DFT results

* Rb2MgI4 (I4/mmm): DFT-r2SCAN formation energy -1.62 eV per atom
* hexagonal In₃La₃Rh₂ (P-62m): DFT-PBEsol formation energy -0.62 eV per atom
* Rb2KNb3O9 (P3m1): N12 formation energy -2.45 eV per atom
* tetragonal FeTi₄ (I4/m): MACE-MPA-0 (machine-learned potential) formation energy -0.14 eV per atom
* tetragonal GaNiSc₂ (P4/mmm): DFT-HSE06 (remark: doubtful: it includes the strain energy of another functional's geometry) formation energy -0.59 eV per atom
* tetragonal HfSeTa (P4/nmm): rev-vdW-DF2 (remark: doubtful: it includes the strain energy of another functional's geometry) formation energy -0.77 eV per atom
* monoclinic ordered Tl₂In₁.₅Ga₀.₅C₃ (Pm): PET-MAD-S 1.6 (machine-learned potential) formation energy 1.18 eV per atom
* triclinic Bi₂O₆ScY (P1): LAK formation energy -2.62 eV per atom
* orthorhombic Cr₃V₂W (Cmmm): MACE-MPA-0 (machine-learned potential) formation energy -0.07 eV per atom
* monoclinic MoReS₂Te₂ (Cm): vdW-DF-cx (remark: doubtful: it includes the strain energy of another functional's geometry) formation energy -0.48 eV per atom
* monoclinic nickel monosilicide (NiSi) (C2/m): optB86b-vdW (remark: doubtful: it includes the strain energy of another functional's geometry) formation energy -0.40 eV per atom; vs experiment: NiSi (Pnma): formation enthalpy = -20.6 kcal/mol (298 K)
* ScPt2Zn (I-4m2): DFT-HSE06 (remark: doubtful: it includes the strain energy of another functional's geometry) formation energy -1.07 eV per atom
* cubic NbTi (Pm-3m): DFT-r2SCAN formation energy 0.10 eV per atom
* monoclinic AuBaBi₂Pt (P2₁/m): OFR2 (remark: doubtful: it includes the strain energy of another functional's geometry) formation energy -0.63 eV per atom
* La3Al4GaSnO14 (C2): DFT-PBEsol formation energy -2.99 eV per atom
* monoclinic Au₄La₂LiMgZn₄ (C2/m): SevenNet-l3i5 (machine-learned potential) formation energy -0.56 eV per atom
* Sc3Cu2AgSe6 (P-31m): DFT-PBEsol formation energy -1.08 eV per atom
* tetragonal Ge₂MnNb₅ (P-4m2): DFT-r2SCAN (remark: doubtful: a missing or small moment may come from starting with too little spin, or none) formation energy -0.24 eV per atom
* Pd3Cu2In (Cmmm): DFT-HSE06 (remark: doubtful: it includes the strain energy of another functional's geometry) formation energy -0.46 eV per atom
* cubic PbPt₁₂Sn₃ (Im-3m): DFT-r2SCAN formation energy -0.32 eV per atom
* monoclinic Mg₅Se₄SrTe₂ (C2): AM05 (remark: doubtful: it includes the strain energy of another functional's geometry) formation energy -1.16 eV per atom
* monoclinic GeSi₂ (P2₁/m): SevenNet-0 (machine-learned potential) formation energy -0.01 eV per atom
* MgPbBr4 (P2/m): MACE-MPA-0+D3(BJ) (machine-learned potential) formation energy -1.46 eV per atom
* monoclinic S₅SeSn₂Zr (Cm): r²SCAN+D3(BJ) formation energy -0.94 eV per atom